Computed values

Within r²SCAN+rVV10 with HSE06 band edges, AgCuInGaTe4 [I-4, No. 82] (remark: only lower bounds) is found to have a p type limit above valence band of -0.24 eV and a n type limit below conduction band of 0.53 eV.
As incorporated on the Sb sublattice in Ca5Ga2Sb6 [Pbam, No. 55] (Wyckoff site 4h, x = 0.16, y = 0.09, z = 0.5, growth conditions giving the lowest defect formation energy) was studied in r²SCAN+rVV10 with HSE06 band edges, where its formation energy with Fermi level in mid gap equals 0.03 eV.
The (110) surface of Si2ON2 [Cmc21] (ending in SiN over O) was studied in r²SCAN, where its surface energy equals 2.03 J/m2.
Within r²SCAN with HSE06 band edges, a vacancy on the Ca sublattice in scheelite-type CaSeO4 (at the chemical potentials of the host's decomposition phases) (remark: further charges may be stable) is found to have a formation energy with Fermi level at valence band top (charge +1) of 3.50 eV, a formation energy with Fermi level at valence band top (charge 0) of 4.72 eV, a formation energy with Fermi level at valence band top (charge -1) of 5.94 eV and a formation energy with Fermi level at valence band top (charge -2) of 7.94 eV.